Computed values

isolated neutral Sb–Ir atom pair, lowest potential curve found, separated-atom asymptote set to zero by scalar-relativistic r2SCAN (remark: not checked against measurements) → interatomic potential at 0.9 Å 491.6 eV, interatomic potential at 1 Å 311.3 eV